compound & symmetry & system & method & result & experiment \\
\hline
tetragonal LiPaIr & P4/nmm, no. 129 & Mössbauer hyperfine parameters of 193Ir & DFT-r2SCAN & Ir Mössbauer isomer shift with respect to iridium metal 3.46 mm/s & - \\
triclinic SrFeIrO$_5$ & P$\bar{1}$, no. 2 & - & r²SCAN+U & electron effective mass m* 2.80 m_e & - \\
orthorhombic NaTl & Cmcm, no. 63 & - & DFT-r2SCAN & Drude plasma frequency 5.04 eV; root-mean-square Fermi velocity 7.66 ×10⁵ m/s; ρλ 16.7 ×10⁻¹⁶ Ω m²; ω$_p$,min 2.79 eV; maximum Drude plasma frequency 6.04 eV; product of resistivity and electron mean free path along the most favourable axis 12.4 ×10⁻¹⁶ Ω m² & - \\
orthorhombic MgZr$_5$Co$_6$ & Immm, no. 71 & - & DFT-r2SCAN & Bader partial charge averaged over Mg sites 1.55 e; Bader partial charge averaged over Zr sites 1.37 e; Bader partial charge averaged over Co sites -1.40 e & - \\
orthorhombic AgGeTe$_2$ & Pmn2$_1$, no. 31 & - & r²SCAN+rVV10 & occupation n_4d per Ag atom 9.9; occupied Ag 4d band centre relative to E$_F$ -4.14 eV; occupation n_4s per Ge atom 1.7; occupied Ge 4s band centre relative to E$_F$ -8.15 eV; occupation n_4p per Ge atom 2.4; occupation n_5s per Te atom 1.8 & - \\
rhombohedral NaSr$_3$Mg$_8$ & R3m, no. 160 & - & DFT-r2SCAN & g(E$_F$) 0.64 per eV per atom & - \\
triclinic CsPuGeSe$_4$ & P$\bar{1}$, no. 2 & - & r²SCAN+rVV10 & E$_{form}$ -1.25 eV atom⁻¹ & - \\
HfNb & Imma & - & DFT-r2SCAN & real part of the dielectric function at 633 nm -3.9; absorptive part ε$_2$ of the complex permittivity for 633 nm light 18 & - \\
YB3O6 & Pca21 & - & DFT-r2SCAN & atomic volume 8.4 Å3/atom & - \\
orthorhombic ZrGeSeS$_3$ & Cmc2$_1$, no. 36 & - & r²SCAN+rVV10 & electron effective mass m* 0.71 m_e & - \\
tetragonal Sr$_2$BeSi$_2$O$_7$ & P$\bar{4}$2$_1$m, no. 113 & - & DFT-r2SCAN & electron effective mass m* 0.47 m_e & - \\
tetragonal ScHf$_2$Pd$_3$ & P4/mmm, no. 123 & - & DFT-r2SCAN & imaginary part of the interband dielectric function at 0.5 eV 67; imaginary part of the interband dielectric function at 0.75 eV 31; imaginary part of the interband dielectric function at 1 eV 19; imaginary part of the interband dielectric function at 1.25 eV 12; imaginary part of the interband dielectric function at 1.5 eV 10; imaginary part of the interband dielectric function at 2 eV 6.7 & - \\
BaPb4Zr2Ti3O15 & Pm & - & DFT-r2SCAN & Bader partial charge averaged over Ba sites 1.58 e; Bader partial charge averaged over Pb sites 1.41 e; Bader partial charge averaged over Zr sites 2.65 e; Bader partial charge averaged over Ti sites 2.29 e; Bader partial charge averaged over O sites -1.29 e & - \\
monoclinic BaSnO$_3$ & C2/c, no. 15 & - & DFT-r2SCAN & Bader partial charge averaged over Ba sites 1.59 e; Bader partial charge averaged over Sn sites 2.48 e; Bader partial charge averaged over O sites -1.36 e & - \\
Rb2TcOCl5 & I4mm & - & r²SCAN+rVV10 & E$_{form}$ -1.69 eV atom⁻¹ & - \\
monoclinic SbSe & C2/m, no. 12 & - & r²SCAN+rVV10 & electric field gradient (EFG) V$_{zz}$ at antimony nuclei -26.4 ×10²¹ V/m²; EFG asymmetry parameter η at the Sb site 0.46; magnitude of e²qQ/h at the Sb site 347 MHz; highest-frequency Sb NQR line 100 MHz; electric field gradient (EFG) V$_{zz}$ at selenium nuclei -36.3 ×10²¹ V/m²; EFG asymmetry parameter η at the Se site 0.22 & - \\
K3YAc2Te6 & C2/m & - & r²SCAN+rVV10 & atomic volume 38.9 Å3/atom & - \\
hexagonal Ti$_6$Al$_2$Ge & P$\bar{6}$2m, no. 189 & - & DFT-r2SCAN & net spin moment 0.00 μB/atom & - \\
Ba4SnBi & I41/amd & - & DFT-r2SCAN & net spin magnetisation including spin-orbit coupling 0.98 μB per formula unit & - \\
NaCoRuCl6 & C2 & - & r²SCAN+U & electron effective mass m* 47.00 m_e & - \\
monoclinic Pd$_5$Bi$_2$ & C2/m, no. 12 & - & DFT-r2SCAN & palladium 4d density of states at the Fermi energy per eV per palladium atom 0.29; bismuth 6s density of states at the Fermi energy per eV per bismuth atom 0.059; bismuth 6p density of states at the Fermi energy per eV per bismuth atom 0.44 & - \\
triclinic BaB$_2$Te$_2$S$_6$ & P$\bar{1}$, no. 2 & - & r²SCAN+rVV10 shifted to the HSE06 gap & long-wavelength index of refraction 2.71; high-frequency dielectric constant 7.33; optical constant n at 589 nm 2.89; Δn (long-wavelength limit) 1.191; optical birefringence at 589 nm 2.126; direct absorption edge (α = 1 μm⁻¹) 1.32 eV & - \\
Mg3Zn2Ga4 & C2/m & - & DFT-r2SCAN & average volume of magnesium atoms by Bader partitioning 6.8 Å3; average volume of zinc atoms by Bader partitioning 22.2 Å3; average volume of gallium atoms by Bader partitioning 24.1 Å3 & - \\
AlSiAs3 & Pnma & - & DFT-r2SCAN & minimum silicon–arsenic bond distance d$_{min}$ 2.36 Å; minimum aluminum–arsenic bond distance d$_{min}$ 2.53 Å & - \\
hexagonal Hf$_3$Ti$_2$As$_3$ & P6$_3$/mcm, no. 193 & - & DFT-r2SCAN & imaginary part of the interband dielectric function at 0.5 eV 55; imaginary part of the interband dielectric function at 0.75 eV 46; imaginary part of the interband dielectric function at 1 eV 35; imaginary part of the interband dielectric function at 1.25 eV 29; imaginary part of the interband dielectric function at 1.5 eV 26; imaginary part of the interband dielectric function at 2 eV 19 & - \\
hexagonal ScPt$_2$Ge & P6$_3$/mmc, no. 194 & - & DFT-r2SCAN & average volume of scandium atoms by Bader partitioning 10.3 Å3; average volume of platinum atoms by Bader partitioning 21.5 Å3; average volume of germanium atoms by Bader partitioning 14.8 Å3 & - \\
orthorhombic La$_3$P$_2$Se & Immm, no. 71 & - & r²SCAN+rVV10 & ρ × λ (worst axis) 28.8 ×10⁻¹⁶ Ω m² & - \\
triclinic LaCoN$_3$ & P$\bar{1}$, no. 2 & - & DFT-r2SCAN & Bader partial charge averaged over La sites 1.92 e; Bader partial charge averaged over Co sites 0.57 e; Bader partial charge averaged over N sites -0.83 e & - \\
orthorhombic RuCuAl & Cmmm, no. 65 & - & DFT-r2SCAN & imaginary part of the interband dielectric function at 0.5 eV 39; imaginary part of the interband dielectric function at 0.75 eV 42; imaginary part of the interband dielectric function at 1 eV 31; imaginary part of the interband dielectric function at 1.25 eV 20; imaginary part of the interband dielectric function at 1.5 eV 21; imaginary part of the interband dielectric function at 2 eV 23 & - \\
orthorhombic BaSrCuGeSi$_2$ & Fmmm, no. 69 & - & DFT-r2SCAN & occupation n_4p per Ge atom 3.5; occupied Ge 4p band centre relative to E$_F$ -2.59 eV; occupation n_3p per Si atom 3.4; occupied Si 3p band centre relative to E$_F$ -2.79 eV & - \\
triclinic InVO(PO$_4$) & P$\bar{1}$, no. 2 & - & DFT-HSE06 & computed energy band gap 2.95 eV & - \\
Ba2Si3O8 & P21/c & - & DFT-r2SCAN & G-modulus 34.1 GPa; elastic modulus (E) 86.8 GPa; Poisson coefficient 0.27; crystallographic density D$_x$ 3.95 g cm⁻³; inverse volume compressibility 63.3 GPa; Ranganathan–Ostoja-Starzewski anisotropy index 0.25 & density 3.93 g/cm³ \\